Simulation summary

HSE06 + spin-orbit coupling run on Cs₆OCl₄ (R3̄c), holes in the valence band (remark: The holes are so heavy that they may hop rather than move in bands, which the calculation assumes) finished: (S²σ/τ)_max at T = 300 K = 3.6 ×10¹⁰ W/(m K² s), (S²σ/τ)_max at T = 600 K = 2.1 ×10¹⁰ W/(m K² s), (S²σ/τ)_max at T = 900 K = 1.4 ×10¹⁰ W/(m K² s)
r2SCAN + spin-orbit coupling run on silicon(IV) selenide (P2₁/c), CB electrons finished: (S²σ/τ)_max at T = 300 K = 8.3 ×10¹⁰ W/(m K² s), (S²σ/τ)_max at T = 600 K = 17 ×10¹⁰ W/(m K² s), (S²σ/τ)_max at T = 900 K = 26 ×10¹⁰ W/(m K² s)